When BaFeNiP₂ [#22] is calculated with MGGAC, the D(E) averaged from about 0.4 eV below to about 0.4 eV above E_F is 0.506 states/eV per atom and the highest spin magnetic moment among all atomic sites is 2.370 μB. When SbNiF6 [R-3] (at 6 GPa) is calculated with BLYP+SOC, the D(E) averaged from about 0.2 eV below to about 0.2 eV above E_F is 0.299 states/eV per atom, the highest spin magnetic moment among all atomic sites is 1.489 μB and the magnitude of the largest atomic orbital magnetic moment is 0.122 μB. We ran LDA on AuRh₇ [#225] (ε_[110] = +2.4%, uniaxial) and found that its theoretical E_gap is 0.00 eV. We ran TASK on C₁₀H₆Br₂CuI₄N₂ [#2] and found that its net magnetization is 0.04 Bohr magnetons per atom. We ran r2SCAN on Ba3ZnN2O [P4/mmm] and found that its m_e* is 0.56 m_e. We ran MACE-MPA-0 (machine-learned potential) on GaAl₂P₃ [#156] (ε_[0001] = +1.6%, uniaxial) (remark: without LO-TO splitting) and found that its ω_max(Γ) is 427 cm-1. When t-zirconium oxide is calculated with SevenNet-0 (machine-learned potential), the formation enthalpy is -3.33 eV per atom. Measurements on ZrO2 (phase not stated) find a formation enthalpy of -258.2 kcal/mol, or -3.732 eV/atom (298 K). When B2 IrAl [#221] (-0.75% equibiaxial strain in (111)) is calculated with r2SCAN (remark: doubtful), the mean carrier speed at the Fermi energy is 4.707 10⁵ m/s. We ran PBEsol on Hf₆CoGa₂ [#189] (at 16 GPa) and found that its D(E) averaged from about 0.2 eV below to about 0.2 eV above E_F is 0.993 states/eV per atom. When CuNbS3 [R-3] is calculated with r2SCAN, the strong-absorption onset (α = 10 μm⁻¹) is 0.786 eV, the spectral reflectance at 589 nm is 49.31 %, the imaginary refractive index (589 nm) is 2.768, the refractive index at 193 nm is 1.780 and the imaginary refractive index (193 nm) is 1.544. We ran vdW-DF-cx on yttrium monoantimonide [#221] (in the LaSb lattice) (remark: doubtful) and found that its mean carrier speed at the Fermi energy is 3.385 10⁵ m/s. We ran MACE-MPA-0 (machine-learned potential) on cesium tetrabromomanganate [#139] (remark: not the ground state) and found that its B_0 is 7 GPa. We ran mBEEF on TiSn₂S₂Se₄ [#156] (at 3 GPa) and found that its median optical transition energy is 3.551 eV. We ran r2SCAN on Zr₄SnC₂Sb [#187] and found that its average volume per atom is 18.1 Å³ per atom. When CdSb₂ [#164] is calculated with PBEsol, the B_0 is 51 GPa. We ran HSE06 on Ca₂LaRuO₆ [#12] and found that its crystallographic density D_x is 4.999 g/cm^3, its nearest-neighbor distance averaged over all atoms is 2.073 Å, its lattice parameter along the a axis is 9.801 Å, its unit cell dimension b is 5.822 Å, its cell parameter along the c axis is 5.760 Å and its β (conventional cell) is 122.7 °. When Pb₃CdSnTe₅ [#160] (-0.8% equibiaxial strain in (0001)) is calculated with r2SCAN, the average volume per atom is 32.7 Å³ per atom. When TiMo₇ [#65] (-2% equibiaxial strain in (100)) is calculated with SevenNet-l3i5 (machine-learned potential), the E(ε) − E(0) is 11.25 meV atom⁻¹ and the average in-plane stress (σ_xx + σ_yy)/2 (tensile > 0) is -5.608 GPa. When Cr₈Pt [#139] (in the V₈Pt lattice) is calculated with PBEsol, the B_0 is 154 GPa. We ran r2SCAN on Hf₃Zr₃PdSb₂ [#189] and found that its D(E) averaged from about 0.2 eV below to about 0.2 eV above E_F is 0.584 states/eV per atom. When La4CuO7 [C2/m] (+1.6% uniaxial strain along [100], other dimensions held) is calculated with MACE-MPA-0 (machine-learned potential), the E(ε) − E(0) is 2.449 meV atom⁻¹ and the σ (uniaxial, tension positive) is 3.115 GPa. When Au2SnSb [P-6m2] is calculated with vdW-DF2, the theoretical E_gap is 0.00 eV. We ran r2SCAN on a sheet of RePtSe2Te2 and found that its theoretical E_gap is 0.00 eV. When SrPtTl6 [P4/mmm] is calculated with MACE-MPA-0 (machine-learned potential) (remark: doubtful: it relaxed to a cell whose proportions differ from the given one's by over 8%), the average volume per atom is 31.3 Å³ per atom. When PbGe₄Se₃Te₂ [#107] is calculated with PBEsol, the formation enthalpy is -0.20 eV per atom. When C₃H₆MoN₂O₆ [#11] is calculated with r2SCAN+rVV10, the theoretical E_gap is 2.96 eV. We ran GFN1-xTB (tight binding) on ordered Ge₀.₂Si₀.₈C [#156] and found that its m_e* is 0.58 m_e. When Ta₂WZrSe₈ [#187] is calculated with r2SCAN+D3(BJ), the crystallographic density D_x is 7.782 g/cm^3, the nearest-neighbor distance averaged over all atoms is 2.603 Å, the lattice parameter along the a axis is 3.468 Å, the cell parameter along the c axis is 26.00 Å and the average distance from the Zr site to its 6 nearest neighbors is 2.650 Å. When WNb₂Ge₂Si₄ [#12] is calculated with r2SCAN, the average volume per atom is 14.8 Å³ per atom. When Mn₂FePb₃ [#65] (in the Mn₂FeSn₃ lattice) is calculated with HSE06, the D(E) averaged from about 0.2 eV below to about 0.2 eV above E_F is 0.286 states/eV per atom, the electron spin polarization in an energy window around E_F is 6.90 % and the highest spin magnetic moment among all atomic sites is 4.108 μB. We ran LDA on RuCu₃Al₅ [#119] (uniaxial strain ∥ [100]: +2.4%, transverse dimensions constant) and found that its D(E) averaged from about 0.2 eV below to about 0.2 eV above E_F is 0.482 states/eV per atom. We ran HSE06+D3(BJ) on C6H11NO2 [P-1] (+1.5% uniaxial strain along [010], other dimensions held) (remark: doubtful: a label or description may not fit the structure that was computed) and found that its theoretical E_g (direct) is 6.604 eV and its harmonic mean of the directional hole effective masses is 3.779 m_e.